bare hexagonal La2O3(0001), reaction HfCl4 → HfCl3* + Cl* (dissociative adsorption), slab model with a 1.20 nm² lateral cell; transition-state theory on HSE06-D3(BJ)//r2SCAN+rVV10 (remark: r2SCAN+rVV10 missed its lab check on barriers; a lower path may exist; the saddle may be that of another motion); lg(k/s⁻¹), adsorbed state → TS, at 100 °C: 3.1; lg(k/s⁻¹), adsorbed state → TS, at 200 °C: 5.0; lg(k/s⁻¹), adsorbed state → TS, at 300 °C: 6.3; lg(k/s⁻¹), adsorbed state → TS, at 400 °C: 7.2
SnO2 crystallized in the anatase phase, I41/amd structure at its equilibrium lattice parameters; GGA-PBEsol (remark: not checked against measurements); minimum Γ-point optical phonon wavenumber (24-atom cell, without LO/TO splitting): 51 1/cm; maximum zone-center optical frequency ω_max for the 24-atom cell excluding LO-TO splitting: 723 1/cm
ligand exchange reaction [Y(H2O)8]³⁺ + H2PO4⁻ → [Y(H2PO4)(H2O)7]²⁺ + H2O in water, ligand, in any protonation state: phosphate; r2SCAN-D4/SMD//B3LYP-D4 with 12 explicit outer waters (remark: the same calculation in ωB97M-V/SMD missed its lab check; the method's mean absolute error on like measurements is 1.9 log units); log K for binding at 25 °C: 1.9
Cu self-diffusion along the Σ11 (332)[1-10] symmetric tilt grain boundary in fcc Cu; RPBE (remark: the same calculation in r2SCAN missed its lab check); Em^vac along [1-10] for Cu: 0.46 eV; Em^vac along [11-3] for Cu: 0.71 eV; Em of the Cu self-interstitial along [1-10]: 0.34 eV; Em of the Cu self-interstitial along [11-3]: 1.08 eV